DFT results

compound & symmetry & system & theory & result \\
\hline
Co$_2$MgCaSi$_2$ & P-3m1 & 9 GPa & vdW-DF2 & net magnetization 0.10 μ_B/atom \\
Ge2Si & I4/mmm & started as I4/mmm & r2SCAN & calculated energy band gap 0.00 eV \\